Simulation summary

- reduced-density amorphous InGaZnO4 (ρ = 5.53 g cm⁻³), O atom (bonded to 1 In, 1 Ga and 2 Zn; 3.78 Å from the defect) at interstitial H (charge +1; as a hydroxyl; nearest metals Zn at 2.4 Å, Zn at 2.5 Å, Zn at 2.7 Å, In at 3.1 Å and Ga at 3.4 Å): DFT (r2SCAN) (remark: not checked against measurements; a learned potential made the glass; includes a lasting rearrangement of the glass; without the cell's charged background, about 0.2 eV higher per unit of positive charge; with the core hole its sign may differ) initial-state O 1s binding-energy shift (relative to its element's mean in the defect-free film) -0.37 eV, initial-state O 1s binding-energy shift (relative to the same atom without the defect) -0.38 eV